## α-cristobalite SiO2(101) with 4.9 single silanols per nm², reaction O-H* + Ge(OEt)4 → O-Ge(OEt)3* + EtOH (first ligand exchange), 1.63 nm² cell
HSE06-D3(BJ)//r2SCAN+rVV10 results
remark: r2SCAN+rVV10 missed its lab check on barriers
energy barrier relative to the adsorbed reactants: 0.99 eV
transition-state energy relative to the separated reactants: -0.42 eV

## bare Ge(100) with asymmetric dimers in a p(2×2) arrangement, reaction NH3 → NH2* + H* (dissociative adsorption), 1.28 nm² slab cell
HSE06-D3(BJ)//r2SCAN+rVV10 results
remark: r2SCAN+rVV10 missed its lab check on barriers
activation barrier relative to the adsorbed state: 1.42 eV
transition-state energy relative to the separated reactants: 0.23 eV
reverse barrier: 0.94 eV